DFT results

compound  space group  system  functional  remark  result
clean Cu(100) surface  -  N atom (in FN; bonded to F, and to 4 Cu of the surface) of reacted NF3 (split into FN (on Cu) and 2 × F (on Cu)), coverage 0.99 per nm²  PBEsol ΔSCF on r2SCAN+rVV10 geometries  not checked against measurements; other products may be lower  N 1s BE shift from N with 3 bonded F neighbors in NF3 vapor (WF of the adsorbate-free surface added) -10.83 eV
wurtzite AlN  -  V_N–Ge_Al, net spin 1 μB at charge +1 and 0 μB at charge 0  DD-r2SCAN  such values missed their lab check  vertical photoluminescence energy for electron capture at charge +1 1.75 eV; Franck-Condon photoionization energy for electron release from charge 0 3.44 eV; vertical emission energy for radiative capture of a hole by the defect in charge state 0 3.20 eV; optical ionization energy (vertical) for hole detrapping from charge +1 4.90 eV
W replacing Ti at the bcc Ta(110)/C54 TiSi2(001) coincidence interface  -  one solute atom per 1.18 nm², matched at 6:15 surface cells, rotated by 10.7°, Ta strained by 1.6% and 0.2%, with a the shortest axis and c the longest  GGA-PBEsol  the same calculation in r2SCAN missed its lab check; an idealized interface, with no sites tried inside the Ta; the conductor would break within itself first  Δ(2γ_int) per solute atom in the Rice-Wang model, solute on the Ta fracture surface (negative = embrittling) 3.09 eV
the reaction SiCl4* → SiCl3* + Cl* on Si-terminated CoSi2(111) precovered with 9.0 Cl per nm²  -  1.12 nm² cell  harmonic transition-state theory on RPBE//rev-vdW-DF2  the surface itself rearranges; the barrier may be too high, as the path starts above the reactants' lowest state; the saddle has no imaginary mode on a rigid slab; the layer rearranges into a higher form than its reference, and a lower one may exist; may include a further rebuilding of the surface; the saddle is mainly another motion than the bond's breaking; may be too fast, as any rise to the separated fragments isn't counted; the reactant is unbound in this method, so this means little  log10 of the forward rate coefficient in s⁻¹ at 200 °C -33.8; log10 of the forward rate coefficient in s⁻¹ at 300 °C -25.8; log10 of the forward rate coefficient in s⁻¹ at 400 °C -20.2
amorphous In-Ga-Zn oxide (In:Ga:Zn = 1:1:4)  -  Ga atom (bonded to 4 O; 3.83 Å from the defect) at an O vacancy with one H 4.2 Å away (charge -1; as H on metal; the missing O was bonded to 4 Zn; the metals nearest to the vacant site are Zn at 1.5 Å, Zn at 1.7 Å, In at 2.1 Å, Zn at 2.7 Å and Zn at 3.3 Å)  r²SCAN  such values missed their lab check; a learned potential made the glass; it may ionize in a larger cell; metals trap two of the electrons, and in HSE06 such forms are almost never as stable as charge +1  ⁷¹Ga quadrupolar coupling constant C_Q -14.3 MHz; EFG asymmetry parameter η 0.77
H-saturated diamond(111) with a single H bonded to each surface C atom  -  ordered monolayer of the alkene C6H12 (C-H* + R-CH=CH2 → C-CH2CH2R*, R = butyl)  rev-vdW-DF2  this kind of calculation missed its lab check  surface density that minimises the energy per adsorbed molecule (3.65, 4.56 and 5.21 compared) 4.56 molecules/nm²
low quartz (SiO2)  -  Cu_i–Ge_Si, charge 0, spin 1/2, about C1 symmetry, nucleus: O with 1 Si at 1.60 Å and 1 Ge at 1.81 Å, 3.2 Å from the atom with the most spin  HSE  this charge is never the stable one  oxygen-17 hyperfine interaction tensor eigenvalue closest to zero -55.9 MHz; principal component of A(¹⁷O) with the second-largest magnitude -56.3 MHz; ¹⁷O A-tensor eigenvalue of largest magnitude -117 MHz; core spin-polarisation contribution to A_iso(¹⁷O) 15.8 MHz
the reaction SiH3CH3* → CH3* + SiH3* on Si-terminated tetragonal WSi2(112) precovered with 18.5 W per nm²  -  1.24 nm² cell  r2SCAN+rVV10//rev-vdW-DF2  the same calculation in rev-vdW-DF2 missed its lab check on clean surfaces' barriers; the layer is metastable; only an estimate, as no saddle converged; it binds differently on the clean surface; further bonds break past the saddle; the top lies below the separated reactants or products  transition-state energy relative to that on the clean surface, both referenced to the gas phase -4.06 eV
cubic GaAs  -  V_Ga–S_As, net spin 1 μB at charge -1 and 0 μB at charge -2  HSE  such values missed their lab check  photoluminescence linewidth at 0 K for recombination of a conduction-band electron with the defect in charge state -1 0.12 eV; emission linewidth at 0 K for hole capture by the -2 charge state 0.10 eV
W-substituted cubic SrTiO3 (Pm-3m) ([W] = 6.2×10²⁰ cm⁻³, 3.7% of Ti sites)  -  periodic array of neutral dopants, at the undoped r2SCAN lattice, no spin-orbit coupling  TASK on r2SCAN geometries  not checked against measurements  electron–dopant scattering potential (rms matrix element × cell volume) for states 0.54 Å⁻¹ apart and 0.04 eV from the band edge 98 eV Å³
CH3CH* on Hf/N-terminated HfN(100)  -  -  optB88-vdW//rev-vdW-DF2  the same calculation in rev-vdW-DF2 missed its lab check  energy of formation from CH4(g) and H2(g) 1.68 eV
HCOOH* → HCO* + OH* over Ru(10-15) precovered with acetylacetonate at 1.8 nm⁻²  -  1.69 nm² cell, acac: acetylacetonate  rev-vdW-DF2  this method missed its lab check on clean surfaces' barriers; any barrier to entering the layer is left out  E_TS − E(gas-phase reactant) -1.12 eV
IrAl3  P63/mmc  Na3As-type structure, in shear on (0001) along [-12-10], other stresses relaxed  r²SCAN  this method missed its lab check; in r2SCAN an instability sets in before the peak  ideal shear strength (ISS) taken as the first peak in true stress 11.0 GPa; ratio of ideal shear strength to shear modulus 0.185
amorphous InGaZnO4 cooled from the melt at 270 K/ps  -  O atom (neighbours Zn at 1.94 Å (which has 4 O), Ga at 1.95 Å (5 O), In at 2.15 Å (6 O), In at 2.24 Å (6 O)), defect-free, quenched sample 3, 1 eV broadening, energy scale calibrated to ZnO's measured peak  r2SCAN with half a core hole  such values missed their lab check; a learned potential made the glass  O K-edge onset energy (σ = 0.25 Mb) 531.99 eV; O K-edge XAS centroid (528–548 eV) 538.72 eV; energy position of peak 1 of 3 in the O K-edge X-ray absorption near-edge structure 533.9 eV; E_peak (O K-edge XAS, 2nd of 3 peaks) 536.3 eV; oxygen K-edge NEXAFS peak position (3rd peak out of 3) 540.0 eV
amorphous In-Ga-Zn oxide (In:Ga:Zn = 5:1:6)  -  O atom (bonded to 2 In and 2 Zn; 2.65 Å from the defect) at interstitial H (charge -1; as a hydroxyl; nearest metals In at 2.7 Å, Zn at 2.7 Å, Ga at 2.8 Å, Zn at 2.8 Å and Zn at 3.3 Å)  r²SCAN  such values missed their lab check; a learned potential made the glass; it may ionize in a larger cell; metals trap two of the electrons, and in HSE06 such forms are almost never as stable as charge +1  C_Q (e²qQ/h) of ¹⁷O 5.88 MHz; EFG asymmetry parameter η 0.32
bare Si(100), with buckled dimers (p(2×2))  -  one impact of a neutral 25 eV Br atom, incident along the normal, aimed at a point 0.1 Å from the highest Si atom, on a line that passes 0.10 Å from Si at the top and 1.82 Å from Si 1.4 Å below the top, slab at 0 K, depths below the host's highest atom, negative above it  r2SCAN molecular dynamics  one trajectory, not a mean  slab kinetic energy at 1.1 fs 0.00 eV; slab kinetic energy at 9.1 fs 0.00 eV; slab kinetic energy at 17 fs 0.03 eV; slab kinetic energy at 24.7 fs 0.08 eV; slab kinetic energy at 33 fs 5.39 eV; slab kinetic energy at 48 fs 19.81 eV